DFT results

PBEsol on rescaled r2SCAN geometries run on Cu (Fm-3m, no. 225), pair of substitutional tantalum atoms on the Cu sublattice, supercell size: 108 sites (remark: not checked against measurements; the interaction reaches far, so further shells and periodic images may matter; only an order of magnitude, with no vibrational entropy) finished: log10 of the equilibrium association constant K = [XY]/([X][Y]) in dilute solution at 100 °C (pair and free-solute concentrations per host atom) = 3.6, log10 of the equilibrium association constant K = [XY]/([X][Y]) in dilute solution at 400 °C (pair and free-solute concentrations per host atom) = 2.6
RPBE on rescaled r2SCAN geometries run on Ru (P63/mmc), C-Cl pair (interstitial C and Cl off-centre on a vacant Ru site), 96-site supercell (remark: not checked against measurements; may include binding to the vacancy beside Cl; the interaction reaches far, so further shells and periodic images may matter; only an order of magnitude, with no vibrational entropy) finished: log10 of the equilibrium association constant K = [XY]/([X][Y]) in dilute solution at 100 °C (pair and free-solute concentrations per host atom) = 6.9, log10 of the equilibrium association constant K = [XY]/([X][Y]) in dilute solution at 400 °C (pair and free-solute concentrations per host atom) = 4.1